{"compound": "monoclinic Ga3PtCa2", "space_group": "Cm, monoclinic", "method": "r²SCAN", "reflectivity (450 nm) [%]": 53, "reflectivity (550 nm) [%]": 54, "reflectivity (633 nm) [%]": 54, "reflectivity (650 nm) [%]": 55}
{"compound": "tetragonal AlPdSr2O6", "space_group": "I4/m, tetragonal", "method": "r²SCAN", "reflectivity (450 nm) [%]": 28, "reflectivity (550 nm) [%]": 25, "reflectivity (633 nm) [%]": 20, "reflectivity (650 nm) [%]": 19}